{"formula": "HfZr2CN2", "sg": "P3m1", "case": "neutral missing hafnium atom, 24-atom cell, from the pure elements", "xc": "PET-OMat-S (machine-learned potential)", "E_form [eV]": 5.08}
{"formula": "BaZrTe6", "sg": "Amm2", "case": "neutral tellurium interstitial, 32-atom cell, from the pure elements", "xc": "DFT (r2SCAN)", "remark": "doubtful: it includes the strain energy of another functional's geometry", "E_form [eV]": 1.99}